## Ti2MnRh in P4/mmm, #123
PET-OMat-S (machine-learned potential) results
elastic constant C44: 64.33 GPa
Poisson's ratio (Hill average): 0.314
longitudinal speed of sound in a polycrystal: 6.202 km/s
transverse speed of sound in a polycrystal: 3.232 km/s
elastic Debye temperature: 446.8 K